Calculated properties

r2SCAN (Freysoldt) run on HfO₂:Sc with a 3-fold VO beside the dopant (Δμ(O) = −3.8 eV) finished: relaxation energy of the first electron = 1.06 eV, optical depth of the first electron = 2.55 eV, binding energy = 0.863 eV